First-principles data

DFT (PBEsol) gives tetragonal ZnRu3Hf4 in P4/mmm (at 2 GPa) a density of states within about 0.2 eV of the Fermi energy of 0.271 states/eV per atom.